Crystal & Space group & System & Method & Result \\
\hline
4H-SiC & P63mc & Hg on Si's site & the study of a defect (r2SCAN, against HSE06's band edges) & defect formation enthalpy at mid-gap EF under the growth conditions most favourable to the defect 6.24 eV; E_form (lowest-energy defect site, midgap EF, growth conditions favouring the defect) 6.24 eV \\
AgBS2 & I-42d & Bi on S's site & the study of a defect (r2SCAN, against HSE06's band edges) & defect formation enthalpy at mid-gap EF under the growth conditions most favourable to the defect 3.24 eV \\
CdSb2 & I4122 & Ni_i & the study of a defect (r2SCAN+rVV10, against HSE06's band edges) & defect formation enthalpy at mid-gap EF under the growth conditions most favourable to the defect 0.89 eV; energy to form the interstitial from its elemental reservoir at a mid-gap Fermi level 0.27 eV \\
InAl3Sb4 & P-43m & Fe_Al & the study of a defect (r2SCAN+rVV10, against HSE06's band edges) & defect formation enthalpy at mid-gap EF under the growth conditions most favourable to the defect 1.28 eV \\
Rb6HgS4 & P63mc & P on S's site & the study of a defect (r2SCAN+rVV10, against HSE06's band edges) & defect formation enthalpy at mid-gap EF under the growth conditions most favourable to the defect 1.61 eV \\
Ga3AlN4 & Cm & Fe on Ga's site & the study of a defect (r2SCAN, against HSE06's band edges) & defect formation enthalpy at mid-gap EF under the growth conditions most favourable to the defect 1.42 eV \\
CuHg2AlS4 & I-4 & Be_i & the study of a defect (r2SCAN, against HSE06's band edges) & defect formation enthalpy at mid-gap EF under the growth conditions most favourable to the defect 1.57 eV; energy to form the interstitial from its elemental reservoir at a mid-gap Fermi level -0.39 eV \\
C2Te2F6 & P21/c & H_i & the study of a defect (r2SCAN+rVV10, against HSE06's band edges) & defect formation enthalpy at mid-gap EF under the growth conditions most favourable to the defect 0.48 eV \\
beta-CuSCN & P63mc & Si_S & the study of a defect (r2SCAN, against HSE06's band edges) & defect formation enthalpy at mid-gap EF under the growth conditions most favourable to the defect 4.69 eV \\
rhombohedral BiAlO3 & R3c & Va_Bi & the study of a defect (r2SCAN, against HSE06's band edges) & defect formation enthalpy at mid-gap EF under the growth conditions most favourable to the defect 1.20 eV \\
Ca6Ge2O & P21/c & C_i & the study of a defect (r2SCAN, against HSE06's band edges) & defect formation enthalpy at mid-gap EF under the growth conditions most favourable to the defect 0.39 eV; energy to form the interstitial from its elemental reservoir at a mid-gap Fermi level -0.07 eV \\
MgB9N & R-3m & interstitial Cl & the study of a defect (r2SCAN, against HSE06's band edges, with one trapped carrier's self-interaction removed) & defect formation enthalpy at mid-gap EF under the growth conditions most favourable to the defect 7.69 eV; energy to form the interstitial from its elemental reservoir at a mid-gap Fermi level 5.46 eV \\
alpha-quartz SiO2 & - & Mg_i & the study of a defect (r2SCAN, against HSE06's band edges) & defect formation enthalpy at mid-gap EF under the growth conditions most favourable to the defect 1.51 eV; energy to form the interstitial from its elemental reservoir at a mid-gap Fermi level -0.24 eV \\
MgBeSn2As4 & I-4 & Cl_i & the study of a defect (r2SCAN+rVV10, against HSE06's band edges) & defect formation enthalpy at mid-gap EF under the growth conditions most favourable to the defect 3.28 eV; energy to form the interstitial from its elemental reservoir at a mid-gap Fermi level 0.63 eV \\
NbSeF9 & R3 & As_Se & the study of a defect (r2SCAN+rVV10, against HSE06's band edges) & defect formation enthalpy at mid-gap EF under the growth conditions most favourable to the defect 0.63 eV \\
SiSeS & P21/c & Fe_Si & the study of a defect (r2SCAN+rVV10, against HSE06's band edges) & defect formation enthalpy at mid-gap EF under the growth conditions most favourable to the defect 0.84 eV \\
CuAu-ordered InAlAs2 & P-4m2 & Cd on Al's site & the study of a defect (r2SCAN+rVV10, against HSE06's band edges) & defect formation enthalpy at mid-gap EF under the growth conditions most favourable to the defect 0.14 eV \\
AgPS & Pnma & Br_i & the study of a defect (r2SCAN, against HSE06's band edges) & defect formation enthalpy at mid-gap EF under the growth conditions most favourable to the defect 2.16 eV; energy to form the interstitial from its elemental reservoir at a mid-gap Fermi level 1.08 eV \\
Sn3GeO8 & Immm & Br_i & the study of a defect (r2SCAN, against HSE06's band edges, with one trapped carrier's self-interaction removed) & defect formation enthalpy at mid-gap EF under the growth conditions most favourable to the defect 6.89 eV; energy to form the interstitial from its elemental reservoir at a mid-gap Fermi level 5.81 eV \\
Hg2CdTe3 & Cc & H_i & the study of a defect (r2SCAN+rVV10, against HSE06's band edges) & defect formation enthalpy at mid-gap EF under the growth conditions most favourable to the defect 1.34 eV \\
Ba2Cu2S3 & C2/m & interstitial Zn & the study of a defect (r2SCAN+rVV10, against HSE06's band edges) & defect formation enthalpy at mid-gap EF under the growth conditions most favourable to the defect 1.92 eV; energy to form the interstitial from its elemental reservoir at a mid-gap Fermi level 0.65 eV \\
M-YTaO4 & - & Ru_i & the study of a defect (r2SCAN, against HSE06's band edges) & defect formation enthalpy at mid-gap EF under the growth conditions most favourable to the defect 3.00 eV; E_f(Ru_i) at EF = E_VBM + Eg/2 with μ_Ru at its elemental value 3.00 eV \\
Ag2HgSiTe4 & I-42m & Pd on Ag's site & the study of a defect (r2SCAN+rVV10, against HSE06's band edges) & defect formation enthalpy at mid-gap EF under the growth conditions most favourable to the defect 1.25 eV \\
La2MgO4 & Cmce & Sr_La & the study of a defect (r2SCAN, against HSE06's band edges, with one trapped carrier's self-interaction removed) & defect formation enthalpy at mid-gap EF under the growth conditions most favourable to the defect -0.53 eV \\
ZrSnO3 & R-3 & interstitial S & the study of a defect (r2SCAN+rVV10, against HSE06's band edges) & defect formation enthalpy at mid-gap EF under the growth conditions most favourable to the defect 1.27 eV; energy to form the interstitial from its elemental reservoir at a mid-gap Fermi level 0.22 eV \\
Mg3Se2S & Cc & Au on Mg's site & the study of a defect (r2SCAN+rVV10, against HSE06's band edges) & defect formation enthalpy at mid-gap EF under the growth conditions most favourable to the defect 1.18 eV \\
ZnCN2 & I-42d & Ni_i & the study of a defect (r2SCAN, against HSE06's band edges) & defect formation enthalpy at mid-gap EF under the growth conditions most favourable to the defect 3.39 eV; energy to form the interstitial from its elemental reservoir at a mid-gap Fermi level 2.30 eV \\
Ag3SbS4 & Pmn21 & interstitial Na & the study of a defect (r2SCAN, against HSE06's band edges) & defect formation enthalpy at mid-gap EF under the growth conditions most favourable to the defect 0.62 eV; energy to form the interstitial from its elemental reservoir at a mid-gap Fermi level -1.79 eV \\
AgHgPO4 & Fdd2 & Tl_Hg & the study of a defect (r2SCAN, against HSE06's band edges) & defect formation enthalpy at mid-gap EF under the growth conditions most favourable to the defect 0.63 eV \\
YAB (YAl3(BO3)4) & - & Va_O & the study of a defect (r2SCAN, against HSE06's band edges) & defect formation enthalpy at mid-gap EF under the growth conditions most favourable to the defect 1.85 eV \\
CuCdGaS3 & Cm & Ca on Ga's site & the study of a defect (r2SCAN, against HSE06's band edges, with one trapped carrier's self-interaction removed) & defect formation enthalpy at mid-gap EF under the growth conditions most favourable to the defect 1.17 eV; E_form (lowest-energy defect site, midgap EF, growth conditions favouring the defect) 1.17 eV \\
Mg2SnGeN4 & Pmn21 & As_i & the study of a defect (r2SCAN, against HSE06's band edges) & defect formation enthalpy at mid-gap EF under the growth conditions most favourable to the defect 5.41 eV; energy to form the interstitial from its elemental reservoir at a mid-gap Fermi level 5.13 eV \\